Computed values

[hybrid DFT (HSE06)] F on O's site in amorphous In-Ga-Zn oxide (In:Ga:Zn = 2:1:1), at an O site originally bonded to Ga at 1.83 Å, Ga at 1.88 Å, In at 2.12 Å (remark: a learned potential made the glass; not checked against measurements; one site in one model): energy of reaction of ½F2 with the oxygen vacancy of charge 0 to give a filled site of charge +1 (Fermi level at the bottom of the conduction band, negative if energetically favourable) = -4.26 eV, energy of reaction of ½F2 with the oxygen vacancy of charge +2 to give a filled site of charge +1 (Fermi level at the bottom of the conduction band, negative if energetically favourable) = -3.68 eV
[DFT (r2SCAN)] substitutional N at the O site in a-InGaZnO with In:Ga:Zn = 1:2:1, O site with initial bond lengths O–Ga = 1.95 and 1.98 Å, O–Zn = 2.03 Å, O–In = 2.16 Å (remark: a learned potential made the glass; not checked against measurements, and a related check on crystals missed; one site in one model): energy of reaction of ½N2 with the oxygen vacancy of charge 0 to give a filled site of charge -1 (Fermi level at the bottom of the conduction band, negative if energetically favourable) = -0.05 eV, energy of reaction of ½N2 with the oxygen vacancy of charge +2 to give a filled site of charge -1 (Fermi level at the bottom of the conduction band, negative if energetically favourable) = -0.01 eV
[HISS] substitutional N at the O site in low-density amorphous InGaZnO4 (ρ = 5.24 g/cm³), parent site O, CN = 3: Zn (2.00 Å), In (2.04 Å), In (2.05 Å) (remark: a learned potential made the glass; not checked against measurements, and a related check on crystals missed; one site in one model): energy of reaction of ½N2 with the oxygen vacancy of charge 0 to give a filled site of charge -1 (Fermi level at the bottom of the conduction band, negative if energetically favourable) = 0.33 eV, energy of reaction of ½N2 with the oxygen vacancy of charge +2 to give a filled site of charge -1 (Fermi level at the bottom of the conduction band, negative if energetically favourable) = -0.54 eV
[DD-PBE0] F on O's site in amorphous In-Ga-Zn oxide (In:Ga:Zn = 2:1:3), mean over sites (remark: a learned potential made the glass; not checked against measurements; the sites that gave a value needn't be typical): energy of reaction of ½F2 with the oxygen vacancy of charge +2 to give a filled site of charge +1 (Fermi level at the bottom of the conduction band, negative if energetically favourable) = -4.70 eV
[DFT (r2SCAN)] F on O's site in amorphous In-Zn oxide (In:Zn = 2:1), mean over sites (remark: a learned potential made the glass; not checked against measurements): energy of reaction of ½F2 with the oxygen vacancy of charge +2 to give a filled site of charge +1 (Fermi level at the bottom of the conduction band, negative if energetically favourable) = -3.84 eV
[HSE06 (relaxed in HSE06)] F on O's site in amorphous In-Ga-Zn oxide (In:Ga:Zn = 3:2:1), at an O site originally bonded to Ga at 1.98 Å, Ga at 2.11 Å, In at 2.12 Å, In at 2.19 Å (remark: a learned potential made the glass; not checked against measurements; one site in one model): energy of reaction of ½F2 with the oxygen vacancy of charge 0 to give a filled site of charge +1 (Fermi level at the bottom of the conduction band, negative if energetically favourable) = -4.20 eV
[HISS] N on O's site in amorphous In-Ga-Zn oxide (In:Ga:Zn = 2:1:2), at an O site originally bonded to Zn at 1.88 Å, Ga at 2.07 Å, In at 2.16 Å, In at 2.34 Å (remark: a learned potential made the glass; not checked against measurements, and a related check on crystals missed; one site in one model): energy of reaction of ½N2 with the oxygen vacancy of charge 0 to give a filled site of charge -1 (Fermi level at the bottom of the conduction band, negative if energetically favourable) = -0.35 eV, energy of reaction of ½N2 with the oxygen vacancy of charge +2 to give a filled site of charge -1 (Fermi level at the bottom of the conduction band, negative if energetically favourable) = -0.02 eV
[DD-PBE0] substitutional N at the O site in a-InGaZnO with In:Ga:Zn = 1:4:1, at the oxygen site whose three bonds to gallium measured 1.81, 1.93 and 1.94 Å before defect formation (remark: a learned potential made the glass; not checked against measurements, and a related check on crystals missed; one site in one model; includes a lasting rearrangement of the glass): energy of reaction of ½N2 with the oxygen vacancy of charge 0 to give a filled site of charge -1 (Fermi level at the bottom of the conduction band, negative if energetically favourable) = -1.69 eV, energy of reaction of ½N2 with the oxygen vacancy of charge +2 to give a filled site of charge -1 (Fermi level at the bottom of the conduction band, negative if energetically favourable) = -3.55 eV
[DFT (r2SCAN)] nitrogen incorporated in place of oxygen in an amorphous In-Zn-O network (In-to-Zn ratio of 1 to 1), O site, d(O–Zn) = 1.97, 1.98, 2.02 Å and d(O–In) = 2.21 Å in the defect-free cell (remark: a learned potential made the glass; not checked against measurements, and a related check on crystals missed; one site in one model): energy of reaction of ½N2 with the oxygen vacancy of charge 0 to give a filled site of charge -1 (Fermi level at the bottom of the conduction band, negative if energetically favourable) = 0.41 eV, energy of reaction of ½N2 with the oxygen vacancy of charge +2 to give a filled site of charge -1 (Fermi level at the bottom of the conduction band, negative if energetically favourable) = 1.62 eV
[DD-PBE0] substitutional F at the O site in a-InGaZnO with In:Ga:Zn = 4:2:3, per-site values, averaged (remark: a learned potential made the glass; not checked against measurements): energy of reaction of ½F2 with the oxygen vacancy of charge 0 to give a filled site of charge +1 (Fermi level at the bottom of the conduction band, negative if energetically favourable) = -4.20 eV
[hybrid DFT (HSE06)] substitutional N at the O site in a-InGaZnO with In:Ga:Zn = 1:1:2, O site originally coordinated by two Ga at 1.79 and 1.85 Å and one Zn at 1.94 Å (remark: a learned potential made the glass; not checked against measurements, and a related check on crystals missed; one site in one model): energy of reaction of ½N2 with the oxygen vacancy of charge 0 to give a filled site of charge -1 (Fermi level at the bottom of the conduction band, negative if energetically favourable) = 0.29 eV, energy of reaction of ½N2 with the oxygen vacancy of charge +2 to give a filled site of charge -1 (Fermi level at the bottom of the conduction band, negative if energetically favourable) = 0.17 eV
[HSE06 (relaxed in HSE06)] Cl on O's site in amorphous In-Ga-Zn oxide (In:Ga:Zn = 4:1:1), at an O site originally bonded to In at 2.12 Å, In at 2.15 Å, In at 2.17 Å, In at 2.20 Å (remark: a learned potential made the glass; not checked against measurements; one site in one model): energy of reaction of ½Cl2 with the oxygen vacancy of charge 0 to give a filled site of charge +1 (Fermi level at the bottom of the conduction band, negative if energetically favourable) = -1.48 eV, energy of reaction of ½Cl2 with the oxygen vacancy of charge +2 to give a filled site of charge +1 (Fermi level at the bottom of the conduction band, negative if energetically favourable) = -0.36 eV
[DFT (r2SCAN)] Cl_O in a-Ga2O3, at the oxygen site whose three bonds to gallium measured 1.90, 1.90 and 1.98 Å before defect formation (remark: a learned potential made the glass; not checked against measurements; one site in one model): energy of reaction of ½Cl2 with the oxygen vacancy of charge 0 to give a filled site of charge +1 (Fermi level at the bottom of the conduction band, negative if energetically favourable) = -1.47 eV, energy of reaction of ½Cl2 with the oxygen vacancy of charge +2 to give a filled site of charge +1 (Fermi level at the bottom of the conduction band, negative if energetically favourable) = -2.15 eV
[DD-PBE0] fluorine incorporated in place of oxygen in an amorphous In-Ga-O network (In-to-Ga ratio of 1 to 5), O site, d(O–Ga) = 1.91, 2.06, 2.07 Å and d(O–In) = 2.33 Å in the defect-free cell (remark: a learned potential made the glass; not checked against measurements; one site in one model): energy of reaction of ½F2 with the oxygen vacancy of charge 0 to give a filled site of charge +1 (Fermi level at the bottom of the conduction band, negative if energetically favourable) = -4.00 eV, energy of reaction of ½F2 with the oxygen vacancy of charge +2 to give a filled site of charge +1 (Fermi level at the bottom of the conduction band, negative if energetically favourable) = -5.33 eV
[HSE06 (relaxed in HSE06)] substitutional N at the O site in a-InGaZnO with In:Ga:Zn = 10:1:1, at the oxygen site whose three bonds to indium measured 2.09, 2.15 and 2.18 Å before defect formation (remark: a learned potential made the glass; not checked against measurements, and a related check on crystals missed; one site in one model): energy of reaction of ½N2 with the oxygen vacancy of charge 0 to give a filled site of charge -1 (Fermi level at the bottom of the conduction band, negative if energetically favourable) = 0.90 eV, energy of reaction of ½N2 with the oxygen vacancy of charge +2 to give a filled site of charge -1 (Fermi level at the bottom of the conduction band, negative if energetically favourable) = 1.22 eV
[hybrid DFT (HSE06)] chlorine incorporated in place of oxygen in an amorphous In-Ga-O network (In-to-Ga ratio of 3 to 1), O site originally coordinated by two Ga at 1.84 and 1.88 Å and one In at 2.18 Å (remark: a learned potential made the glass; not checked against measurements; one site in one model): energy of reaction of ½Cl2 with the oxygen vacancy of charge 0 to give a filled site of charge +1 (Fermi level at the bottom of the conduction band, negative if energetically favourable) = -1.74 eV, energy of reaction of ½Cl2 with the oxygen vacancy of charge +2 to give a filled site of charge +1 (Fermi level at the bottom of the conduction band, negative if energetically favourable) = -1.50 eV
[hybrid DFT (HSE06)] Cl on O's site in amorphous Ga-Zn oxide (Ga:Zn = 2:1), at an O site originally bonded to Ga at 1.84 Å, Ga at 1.86 Å, Ga at 1.87 Å (remark: a learned potential made the glass; not checked against measurements; one site in one model): energy of reaction of ½Cl2 with the oxygen vacancy of charge 0 to give a filled site of charge +1 (Fermi level at the bottom of the conduction band, negative if energetically favourable) = -0.64 eV, energy of reaction of ½Cl2 with the oxygen vacancy of charge +2 to give a filled site of charge +1 (Fermi level at the bottom of the conduction band, negative if energetically favourable) = -2.47 eV
[DD-PBE0] substitutional F at the O site in a-InGaZnO with In:Ga:Zn = 3:1:2, at the oxygen site whose three bonds to indium measured 2.07, 2.13 and 2.15 Å before defect formation (remark: a learned potential made the glass; not checked against measurements; one site in one model): energy of reaction of ½F2 with the oxygen vacancy of charge 0 to give a filled site of charge +1 (Fermi level at the bottom of the conduction band, negative if energetically favourable) = -4.89 eV, energy of reaction of ½F2 with the oxygen vacancy of charge +2 to give a filled site of charge +1 (Fermi level at the bottom of the conduction band, negative if energetically favourable) = -4.51 eV
[HISS] substitutional N at the O site in a-InGaZnO with In:Ga:Zn = 5:1:6, at the oxygen site whose three bonds to indium measured 2.14, 2.20 and 2.21 Å before defect formation (remark: a learned potential made the glass; not checked against measurements, and a related check on crystals missed; one site in one model): energy of reaction of ½N2 with the oxygen vacancy of charge 0 to give a filled site of charge -1 (Fermi level at the bottom of the conduction band, negative if energetically favourable) = 1.51 eV, energy of reaction of ½N2 with the oxygen vacancy of charge +2 to give a filled site of charge -1 (Fermi level at the bottom of the conduction band, negative if energetically favourable) = 1.30 eV
[hybrid DFT (HSE06)] F on O's site in amorphous In-Zn oxide (In:Zn = 1:2), at an O site originally bonded to In at 2.11 Å, In at 2.13 Å, In at 2.26 Å, In at 2.32 Å (remark: a learned potential made the glass; not checked against measurements; one site in one model; includes a lasting rearrangement of the glass): energy of reaction of ½F2 with the oxygen vacancy of charge 0 to give a filled site of charge +1 (Fermi level at the bottom of the conduction band, negative if energetically favourable) = -4.10 eV, energy of reaction of ½F2 with the oxygen vacancy of charge +2 to give a filled site of charge +1 (Fermi level at the bottom of the conduction band, negative if energetically favourable) = -4.45 eV
[hybrid DFT (HSE06)] chlorine incorporated in place of oxygen in an amorphous In-Ga-O network (In-to-Ga ratio of 1 to 1), O site originally coordinated by two Ga at 1.84 and 1.84 Å and one In at 2.18 Å (remark: a learned potential made the glass; not checked against measurements; one site in one model): energy of reaction of ½Cl2 with the oxygen vacancy of charge 0 to give a filled site of charge +1 (Fermi level at the bottom of the conduction band, negative if energetically favourable) = -1.78 eV, energy of reaction of ½Cl2 with the oxygen vacancy of charge +2 to give a filled site of charge +1 (Fermi level at the bottom of the conduction band, negative if energetically favourable) = -1.50 eV
[HSE06 (relaxed in HSE06)] substitutional Cl at the O site in a-InGaZnO with In:Ga:Zn = 3:1:1, O site originally coordinated by Ga (1.87 Å) and three In (2.18, 2.25 and 2.30 Å) (remark: a learned potential made the glass; not checked against measurements; one site in one model): energy of reaction of ½Cl2 with the oxygen vacancy of charge 0 to give a filled site of charge +1 (Fermi level at the bottom of the conduction band, negative if energetically favourable) = -1.09 eV, energy of reaction of ½Cl2 with the oxygen vacancy of charge +2 to give a filled site of charge +1 (Fermi level at the bottom of the conduction band, negative if energetically favourable) = -1.36 eV
[DFT (r2SCAN)] nitrogen incorporated in place of oxygen in an amorphous In-Ga-O network (In-to-Ga ratio of 2 to 1), on a fourfold-coordinated O site with In neighbors at 2.08, 2.14, 2.15 and 2.40 Å in the defect-free host (remark: a learned potential made the glass; not checked against measurements, and a related check on crystals missed; one site in one model): energy of reaction of ½N2 with the oxygen vacancy of charge 0 to give a filled site of charge -1 (Fermi level at the bottom of the conduction band, negative if energetically favourable) = 0.91 eV, energy of reaction of ½N2 with the oxygen vacancy of charge +2 to give a filled site of charge -1 (Fermi level at the bottom of the conduction band, negative if energetically favourable) = 1.60 eV
[HSE06 (relaxed in HSE06)] nitrogen incorporated in place of oxygen in an amorphous In-Zn-O network (In-to-Zn ratio of 5 to 1), at the oxygen site whose three bonds to indium measured 2.06, 2.13 and 2.24 Å before defect formation (remark: a learned potential made the glass; not checked against measurements, and a related check on crystals missed; one site in one model): energy of reaction of ½N2 with the oxygen vacancy of charge 0 to give a filled site of charge -1 (Fermi level at the bottom of the conduction band, negative if energetically favourable) = 1.42 eV